- rhodium vacancy on the Rh/Si-terminated (101) face of RhSi in the MnP structure, topmost atoms moved to the most favorable positions found, as-cut periodicity retained: RPBE (remark: the same calculation in r2SCAN missed its lab check on pure metals' adatoms; a lower path may exist) diffusion barrier Em along [010] 1.67 eV, Arrhenius activation energy for diffusion (formation + migration) in direction [010], stoichiometric material at 300 °C 2.71 eV, migration barrier across [010] 2.33 eV, Ea of diffusion ⊥ [010], formation energy included, stoichiometric crystal at 300 °C 3.37 eV
- tetragonal TiAl3 (I4/mmm), vacancy-assisted indium migration, replacing aluminum, with an aluminum-site vacancy as its partner: PBEsol on r²SCAN geometries (remark: not checked against measurements; an upper bound; activation energies built on it missed their lab check) in-plane migration barrier, (001) plane 0.77 eV, upper bound on the 3D migration barrier 1.35 eV, highest transition-state energy among the impurity hops, referenced to the ground-state impurity–vacancy complex 0.63 eV
- GaN, diffusion of interstitial chromium, path: the lowest for long-range travel within one plane, charge +3: DFT-r2SCAN (remark: not checked against measurements) migration energy ΔEm 2.23 eV, migration volume ΔVm = ∂Em/∂P 6.0 Å3
- CuAl2 (I4/mcm), W migration by the vacancy mechanism, on Al's site, paired with a vacancy of Al: DFT-r2SCAN (remark: not checked against measurements; activation energies built on it missed their lab check) in-plane migration barrier, (110) plane 1.30 eV, upper bound on the 3D migration barrier 3.07 eV, highest transition-state energy among the impurity hops, referenced to the ground-state impurity–vacancy complex 1.30 eV